r2SCAN+rVV10 gives H2O adsorbed on non-crystalline SiO2 after drying, with strained, exposed Si atoms and 1.4 free OH per square nanometre (molecular adsorption, coverage 0.69 nm⁻²) (remark: one small patch, and a learned potential made the glass; the surface is metastable, as it has a lower form; at best metastable, as a reacted form is lower in r2SCAN+rVV10) a deformation energy of the surface of 1.33 eV, a deformation energy of the adsorbate of 0.13 eV, an interaction energy of the deformed adsorbate and surface of -2.59 eV, a nonlocal dispersion term of the adsorption energy of -0.11 eV, a zero-point energy change on adsorption of 0.14 eV and a highest harmonic wavenumber of the adsorbate of 3744 cm-1.